DFT results

Crystal & Symmetry & expt. & Method & Result \\
\hline
cesium peroxide & Immm, No. 71 & density 4.74 g/cm³ (powder, X-ray density) & r2SCAN+rVV10 & ρ 4.86 g/cm3; formation energy ΔE_cp relative to the most competing phases -84 meV per atom; cohesive energy per atom 3.04 eV per atom \\
CdMg2O3 & Immm, No. 71 & - & r2SCAN & ρ 5.41 g/cm3; formation energy ΔE_cp relative to the most competing phases 84 meV per atom; cohesive energy per atom 4.49 eV per atom \\
CaRh3Si2 & P6/mmm & - & r2SCAN & ρ 6.97 g/cm3; formation energy ΔE_cp relative to the most competing phases 36 meV per atom; cohesive energy per atom 5.58 eV per atom; DOS at E_F 0.32 per eV per atom \\
InYS3 & Pnma, No. 62 & - & r2SCAN & ρ 4.73 g/cm3; formation energy ΔE_cp relative to the most competing phases 84 meV per atom; cohesive energy per atom 4.58 eV per atom \\
ordered MnFe2Ge0.5Si0.5 & R-3m, No. 166 & - & r2SCAN & ρ 7.73 g/cm3; formation energy ΔE_cp relative to the most competing phases 110 meV per atom; cohesive energy per atom 4.29 eV per atom; DOS at E_F 0.53 per eV per atom \\
OsRe & P-6m2, No. 187 & - & r2SCAN & ρ 21.84 g/cm3; formation energy ΔE_cp relative to the most competing phases 12 meV per atom; cohesive energy per atom 7.80 eV per atom; DOS at E_F 0.61 per eV per atom \\
Ru15CuY16O48 & P-1, No. 2 & - & r2SCAN & ρ 6.85 g/cm3; formation energy ΔE_cp relative to the most competing phases 77 meV per atom; cohesive energy per atom 6.20 eV per atom; DOS at E_F 0.22 per eV per atom \\
BeHg2Te3 & Cmc2_1, No. 36 & - & r2SCAN & ρ 7.22 g/cm3; formation energy ΔE_cp relative to the most competing phases 18 meV per atom; cohesive energy per atom 2.19 eV per atom \\